First-principles data

* Ca₂Si₃ (Cmcm, #63): r²SCAN plasma frequency 3.60 eV, rms Fermi velocity 5.11 ×10⁵ m/s, resistivity times mean free path 20.9 ×10⁻¹⁶ Ω m², lowest plasma frequency 1.97 eV, highest plasma frequency 5.38 eV, resistivity times mean free path along best axis 9.71 ×10⁻¹⁶ Ω m²
* TlRbO₂ (R-3m, #166): r2SCAN + SOC valence spin splitting 0.00 meV, valence spin splitting coefficient α 0.00 eV Å, conduction spin splitting 0.00 meV, conduction spin splitting coefficient α 0.00 eV Å
* CuPO₃F (P-1, #2): r²SCAN electrons per atom (filled shells, Cu 3d) 9.2, band centre from the valence band top (filled shells, Cu 3d) -1.85 eV, electrons per atom (filled shells, P 3p) 1.0, band centre from the valence band top (filled shells, P 3p) -6.02 eV, electrons per atom (filled shells, O 2p) 5.1, band centre from the valence band top (filled shells, O 2p) -3.65 eV
* IrIn₈O₈ (Fm-3m, #225): HSE06 computed gap of one spin 1.95 eV
* PbAgLa (P6₃mc, #186): r²SCAN nearest neighbours (Ag–Pb) 2.91 Å, nearest neighbours (La–Ag) 3.24 Å
* VSr₂O₄ (Pna2₁, #33): r2SCAN+U electron mass (along b) 4.7 m_e, electron mass (along c) 31 m_e
* HoBaLiS₃ (Cmcm, #63): r²SCAN nearest neighbours (Li–S) 2.37 Å, nearest neighbours (Ho–S) 2.71 Å, nearest neighbours (Ba–S) 3.16 Å
* Er2(C2O4)(HPO3)2·4H2O (P-1): r²SCAN (remark: 4f levels left out) energy above hull 114 meV/atom, density 3.58 g/cm³
* Rh₅AuSe₈ (F-43m, #216): r²SCAN net moment 0.00 μB per atom
* Sr2AuAl7 (P-4m2): r²SCAN shear modulus 35.9 GPa, Young's modulus 90.5 GPa, Poisson ratio 0.26, density 4.29 g/cm³, hydrostatic bulk modulus 62.9 GPa, universal anisotropy index 0.04
* ZnPtNiCa₂ (Imm2, #44): r²SCAN absorption of a small sphere in water (400 to 700 nm) 22 μm²/μm³, absorption of a small sphere in water (700 to 1350 nm) 7.7 μm²/μm³
* Pt₅Rh₄Ti₄ (I4/m, #87): r²SCAN resistivity times mean free path along worst axis 20.9 ×10⁻¹⁶ Ω m²